PBEsol+DMFT gives Rh$_2$PtIn [I4/mmm] a calculated band gap of 0.00 eV. r2SCAN+rVV10 gives Ca$_2$Ge$_4$AsP$_3$ [Pm] (strained +6.75% in shear between [010] and [001]) a calculated band gap of 0.00 eV. HSE06 gives cubic perovskite rubidium calcium hydride a calculated band gap of 4.46 eV. DD-r2SCANH predicts that Zn$_4$As$_2$IBr [I$\bar{4}$] ((100)-plane biaxial strain: +1.6%) has a calculated band gap of 2.49 eV.